mBJ run on BiAlO3 (No. 12) finished: electron effective mass = 0.78 m_e
DFT (PBEsol) run on MgSbTe2Cl (No. 12) finished: electron effective mass = 0.22 m_e
rVV10 run on CAl4F6O (No. 160) (remark: doubtful) finished: electron effective mass = 2.59 m_e
mTASK run on SnPb2MgTe3S (No. 6) finished: electron effective mass = 0.20 m_e
HLE17 run on Al5Ga2P7 (No. 160) finished: electron effective mass = 0.21 m_e
MS2 run on SnPb3Te4 (No. 12), +0.5% biaxial strain parallel to (001) (remark: doubtful) finished: electron effective mass = 0.13 m_e
GLLB-SC run on okayamalite (Ca2B2SiO7), uniaxial [100] strain of +2%, laterally clamped finished: electron effective mass = 0.56 m_e
DFT (PBEsol) run on PbCs2F2Br4 (No. 12) finished: electron effective mass = 0.58 m_e
r2SCAN meta-GGA run on TaLaN2O (No. 14) finished: electron effective mass = 0.70 m_e
DFT-LDA run on CrSnInF6 (No. 143) finished: electron effective mass = 1.22 m_e
r2SCAN meta-GGA run on Li3AsSSe3 (No. 8) finished: electron effective mass = 0.93 m_e
r2SCAN meta-GGA run on HgLi2SiSe3Te (No. 8) finished: electron effective mass = 0.18 m_e
r2SCAN meta-GGA run on Cs2GeClBr3 (No. 71) finished: electron effective mass = 0.19 m_e
r2SCAN meta-GGA run on MnNaPO5 (No. 2), shear strain of +1.5% between the [001] and [010] directions (remark: doubtful) finished: electron effective mass = 2.24 m_e
DFT (PBEsol) run on C36H30Te6 (No. 2) (remark: doubtful) finished: electron effective mass = 2.92 m_e
mBEEF run on SbGaO3 (No. 221) finished: electron effective mass = 0.18 m_e